DFT-r2SCAN predicts that CoMo$_{12}$Si$_3$ [Pmmm] has an average atomic basin volume of molybdenum from Bader analysis of 14.7 Å^3, an average atomic basin volume of cobalt from Bader analysis of 12.6 Å^3 and an average atomic basin volume of silicon from Bader analysis of 14.6 Å^3. DFT-r2SCAN predicts that Y3Co8Sn4 [P63mc] has an average Y Bader charge of 1.63 e, an average Co Bader charge of -0.38 e and an average Sn Bader charge of -0.47 e. DFT-r2SCAN gives Al$_{20}$ErV$_2$ [Fd-3m] an electric field gradient (EFG) V$_{zz}$ at erbium nuclei of 0.00 ×10²¹ V/m², an electric field gradient (EFG) V$_{zz}$ at vanadium nuclei of -2.44 ×10²¹ V/m², an EFG asymmetry parameter η at the V site of 0.00, a magnitude of the V quadrupole coupling constant of 3.06 MHz and a V NQR frequency ν$_{NQR}$ (highest line) of 0.656 MHz. r²SCAN+rVV10 gives Ca3LaTe4 [Cmmm] a bulk modulus K of 46 GPa.